DFT results

Q: What does PET-OMat-S (machine-learned potential) give for β-FeB (+1% biaxial strain in the (001) plane)?
A: The strain-induced change in total energy is 2.176 meV atom⁻¹ and the average in-plane stress (σxx + σyy)/2 (tensile > 0) is 4.331 GPa.

Task: estimate the MACE-MPA-0 (machine-learned potential) result for Al2NP (P3m1) (-0.75% biaxial strain in the (10-10) plane).
Answer: strain-induced change in total energy 1.176 meV atom⁻¹ and average in-plane stress (σxx + σyy)/2 (tensile > 0) -1.658 GPa

Q: What does PET-OMAD-S (machine-learned potential) give for Nb₂TaN₃ (Pmn2₁, No. 31) (-0.8% biaxial strain in the (001) plane)?
A: The strain-induced change in total energy is 2.869 meV atom⁻¹ and the average in-plane stress (σxx + σyy)/2 (tensile > 0) is -5.454 GPa.

Q: What does PET-OMat-S (machine-learned potential) give for TaNbP4 (Cm) (+1.5% uniaxial strain along [100])?
A: The strain-induced change in total energy is 2.847 meV atom⁻¹ and the applied uniaxial stress (σ > 0 for tension) is 3.725 GPa.

Task: estimate the MACE-MPA-0+D3(BJ) (machine-learned potential) result for ordered In₀.₅Ga₀.₅S₀.₂₅Se₀.₇₅ (P3m1, No. 156) (+2% biaxial strain in the (0001) plane, other dimensions held).
Answer: strain-induced change in total energy 6.707 meV atom⁻¹ and average in-plane stress (σxx + σyy)/2 (tensile > 0) 1.918 GPa

Q: What does r²SCAN+D3(BJ) give for trigonal Se (-1.5% uniaxial strain along [11-20])?
A: The strain-induced change in total energy is 0.270 meV atom⁻¹ and the applied uniaxial stress (σ > 0 for tension) is -0.179 GPa.

Task: estimate the optB88-vdW result for 2H-Au (+0.5% biaxial strain in the (11-20) plane).
Answer: strain-induced change in total energy 0.018 meV atom⁻¹ and average in-plane stress (σxx + σyy)/2 (tensile > 0) 0.148 GPa

Q: What does rigid-ion Morse (force field) give for cubic TiBaO₃ (-1% biaxial strain in the (111) plane)?
A: The strain-induced change in total energy is 3.120 meV atom⁻¹ and the average in-plane stress (σxx + σyy)/2 (tensile > 0) is -3.966 GPa.

Q: What does MACE-MPA-0+D3(BJ) (machine-learned potential) give for ordered In₀.₂₅Ga₀.₇₅Se₀.₅S₀.₅ (P3m1, No. 156) (-1.5% uniaxial strain along [1-100])?
A: The strain-induced change in total energy is 1.356 meV atom⁻¹ and the applied uniaxial stress (σ > 0 for tension) is -1.184 GPa.

Task: estimate the MACE-MPA-0 (machine-learned potential) result for ZrO₂ (Pca2₁, No. 29) (+2.25% uniaxial strain along [001], other dimensions held).
Answer: strain-induced change in total energy 6.884 meV atom⁻¹ and applied uniaxial stress (σ > 0 for tension) 8.188 GPa

Task: estimate the SevenNet-l3i5+D3(BJ) (machine-learned potential) result for Ga₆SeS₅ (Cm, No. 8) (+3% biaxial strain in the (100) plane).
Answer: strain-induced change in total energy 6.369 meV atom⁻¹ and average in-plane stress (σxx + σyy)/2 (tensile > 0) 1.494 GPa

Task: estimate the Stillinger-Weber (force field) result for Zn3SSeTe (Cm) (-1.6% uniaxial strain along [010]).
Answer: strain-induced change in total energy 2.070 meV atom⁻¹ and applied uniaxial stress (σ > 0 for tension) -1.786 GPa

Task: estimate the PET-MAD-S 1.6 (machine-learned potential) result for ordered Sn₀.₄Ge₀.₆ (Cm, No. 8) (+1.5% biaxial strain in the (001) plane).
Answer: strain-induced change in total energy 3.486 meV atom⁻¹ and average in-plane stress (σxx + σyy)/2 (tensile > 0) 1.316 GPa

Task: estimate the MACE-MPA-0+D3(BJ) (machine-learned potential) result for WSTe (P6̄m2, No. 187) (+2.4% uniaxial strain along [11-20]).
Answer: strain-induced change in total energy 5.130 meV atom⁻¹ and applied uniaxial stress (σ > 0 for tension) 3.196 GPa

Task: estimate the PET-MAD-S 1.6 (machine-learned potential) result for ordered Zr₀.₅Ti₁.₅VN₃ (Pmm2, No. 25) (+0.8% biaxial strain in the (001) plane).
Answer: strain-induced change in total energy 1.844 meV atom⁻¹ and average in-plane stress (σxx + σyy)/2 (tensile > 0) 3.767 GPa

Q: What does rigid-ion Morse (force field) give for ordered Ba₀.₅Sr₀.₅ZrO₃ (Pmm2, No. 25) (+2.4% uniaxial strain along [001]) (remark: doubtful)?
A: The strain-induced change in total energy is 8.506 meV atom⁻¹ and the applied uniaxial stress (σ > 0 for tension) is 7.445 GPa.

Q: What does PET-OMat-S (machine-learned potential) give for ordered NaTa₀.₅Nb₀.₅O₃ (P4/mmm, No. 123) (-3% biaxial strain in the (001) plane, other dimensions held)?
A: The strain-induced change in total energy is 38.28 meV atom⁻¹ and the average in-plane stress (σxx + σyy)/2 (tensile > 0) is -17.42 GPa.

Q: What does rev-vdW-DF2 give for h-BN (+1.5% biaxial strain in the (0001) plane)?
A: The strain-induced change in total energy is 12.78 meV atom⁻¹ and the average in-plane stress (σxx + σyy)/2 (tensile > 0) is 15.06 GPa.

Q: What does CHGNet 0.3.0 (machine-learned potential) give for a nanosheet of ZrHf₂S₂Se₄ (+2.25% uniaxial strain in its plane, at right angles to a shortest lattice vector, other dimensions held)?
A: The strain-induced change in total energy is 1.773 meV atom⁻¹ and the 2D uniaxial stress σ (positive in tension) is 0.611 N/m.

Task: estimate the PBE result for K4NaCl5 (R-3m) (-1.2% biaxial strain in the (0001) plane).
Answer: strain-induced change in total energy 0.816 meV atom⁻¹ and average in-plane stress (σxx + σyy)/2 (tensile > 0) -0.345 GPa

Task: estimate the PET-OMAD-S (machine-learned potential) result for ZrSiO₄ (I4₁/amd, No. 141) (+1% biaxial strain in the (100) plane).
Answer: strain-induced change in total energy 3.384 meV atom⁻¹ and average in-plane stress (σxx + σyy)/2 (tensile > 0) 4.860 GPa

Task: estimate the RPBE result for ordered GaP₀.₇₅Sb₀.₂₅ (Amm2, No. 38) (+1.5% uniaxial strain along [100]).
Answer: strain-induced change in total energy 1.667 meV atom⁻¹ and applied uniaxial stress (σ > 0 for tension) 1.474 GPa

Q: What does SevenNet-l3i5 (machine-learned potential) give for WGeSi (Amm2, No. 38) (+2% uniaxial strain along [010], other dimensions held)?
A: The strain-induced change in total energy is 6.413 meV atom⁻¹ and the applied uniaxial stress (σ > 0 for tension) is 6.861 GPa.

Q: What does PBEsol give for Al₂In₂BAs₅ (Cm, No. 8) (-2% biaxial strain in the (001) plane)?
A: The strain-induced change in total energy is 6.802 meV atom⁻¹ and the average in-plane stress (σxx + σyy)/2 (tensile > 0) is -2.440 GPa.